First-principles data

| Formula | Space group | Case | Theory | Remark | Result |
|---|---|---|---|---|---|
| α-Al2O3 | R-3c | Sn on Al's site, charge +1 | HSE06 (partly with r²SCAN force constants) + T-matrix | not checked against measurements; the defect's scattering is probably a little low; a charged defect's resonance can depend on the cell's size | minimum resonant phonon-scattering frequency, sharp or broad, from the phase shifts δ(ω) 4.9 THz |
| S diffusion along the Σ5 (310)[001] symmetric tilt grain boundary in fcc Au | - | - | GGA-PBEsol | the same calculation in r2SCAN missed its lab check | segregation energy from the Au lattice interior, most stable bulk site as reference (negative = stable segregation) -0.96 eV |
| initially bare Rh(100), after adsorbing 13.9 F per nm² | - | reaction 1/2 F2(g) → F(surface), 1.15 nm² cell | r²SCAN+rVV10 | this method missed its lab check; its electronic state is in doubt | average ΔE of reaction over the coverage range from zero to the present coverage -2.79 eV; average reaction energy from 10.5 per nm² to this coverage -2.34 eV |
| single Mn adatom at a square-microfacet (A-type) step on the Mg(0001) surface | - | - | transition-state theory on PBEsol with r²SCAN+rVV10's prefactor | the same calculation in r2SCAN+rVV10 missed its lab check on barriers; the adatom is metastable, as it's lower once it enters or rearranges the surface; the prefactor is assumed, and may be tenfold off; only a scale, as the barrier is under 3 kT | step-down rate per path via exchange with a step-edge atom at 25 °C 1e+12 s⁻¹; step-down rate per path via exchange with a step-edge atom at 100 °C 1.1e+12 s⁻¹; step-down rate per path via exchange with a step-edge atom at 250 °C 1.1e+12 s⁻¹; step-down rate per path via exchange with a step-edge atom at 400 °C 1.2e+12 s⁻¹ |
| zinc-blende SiGe | F-43m | Sn on Ge's site next to a vacancy of Si, an ordered alloy, charge -1, spin 1/2, about Cs symmetry, nucleus: Sn with 3 Si at 2.73 Å and 3 Ge at 2.94 to 3.02 Å, part of the defect, 3.02 Å from the atom with the most spin | HSE | sensitive to the k-mesh; rough, as it's sensitive to the k-mesh; the isotropic part lacks core polarization | smallest-magnitude ¹¹⁹Sn A-tensor principal component 264 MHz; ¹¹⁹Sn hyperfine A-tensor eigenvalue with the second-largest absolute value 328 MHz; principal ¹¹⁹Sn hyperfine coupling constant of largest magnitude 339 MHz |
| gas-phase formation of HfH4 and SiH3Cl from HfH3Cl and SiH4 via ligand exchange | - | - | r²SCAN-D4//ωB97X-D3(BJ) | not checked against measurements | enthalpy change of the reaction at 298 K 142.9 kJ mol⁻¹ |
| extra Y atom in organosilicate glass (SiCOH) with CH2 as a quarter of its bridges | - | most stable site in each amorphous cell, cell-averaged | r²SCAN | not checked against measurements; the glass is a bond-switching model | trap level Et − Ev (+/3+) 1.23 eV; trap level Et − Ev (0/+) 4.19 eV |
| bare θ-TaN(0001), ending in Ta | - | C atom (in C2H3O; bonded to 3 H and C) of reacted acetic acid (split into C2H3O (on Ta), O (on Ta) and H (on Ta)), at a coverage of 1.12/nm² | r²SCAN ΔSCF on r²SCAN+rVV10 geometries | not checked against measurements; the surface is metastable, as it has a lower form; other products may be lower | C 1s binding energy shift with respect to C bound to 3 H and another C in gaseous AcOH (adsorbate-free surface's work function added) -1.72 eV; initial-state part of the C 1s XPS chemical shift relative to carbon with 3 H and one C as bonded neighbors in AcOH vapor (work function of the surface before adsorption added) 0.79 eV; C 1s binding-energy shift due to final-state screening (relative to C with bonds to 3 H and C in AcOH vapour, after adding the adsorbate-free surface's work function) -2.51 eV |
| amorphous ternary oxide containing indium and gallium in a mole ratio of 3 to 1 | - | In atom (bonded to 6 O at 2.07 to 2.53 Å), melt-quench model no. 6, without defects | r²SCAN with semicore states | such values missed their lab check, which had only other elements; a learned potential made the glass; the sign means little, as η is near 1 | C_Q (e²qQ/h) of ¹¹⁵In -185 MHz |
| a single Nb adatom at a B step (with a triangular microfacet) of Pt(111) | - | - | transition-state theory on r²SCAN+rVV10 with PBEsol's prefactor | this method missed its lab check on barriers; the adatom is metastable, as it's lower once it enters or rearranges the surface; the slab's magnetism may be an artefact; the prefactor is assumed, and may be tenfold off; only a scale, as the barrier is under 3 kT | step-down rate per path via exchange with a step-edge atom at 100 °C 2.9e+11 s⁻¹; step-down rate per path via exchange with a step-edge atom at 250 °C 6.3e+11 s⁻¹; step-down rate per path via exchange with a step-edge atom at 400 °C 9.5e+11 s⁻¹ |
| gaseous La(NHMe)3⁺ | - | doublet, rearranged, cation of: tris(methylamido)lanthanum | ωB97X-D3(BJ) | - | La-N distance (min.) 2.219 Å |
| PtAl2 | Fm-3m | dissolved La, rich limits set by the pure elements or spontaneous vacancies, ignoring other compounds | RPBE on r²SCAN geometries | the same calculation in r2SCAN missed its lab check; may not be converged with the cell's size; this route is in doubt | Pt-rich equilibrium activation enthalpy of diffusion via V_Al, with its most stable site as the zero of energy 0.84 eV; equilibrium activation energy for diffusion by the Al vacancy mechanism, relative to its most stable site (Al-rich limit) 2.62 eV |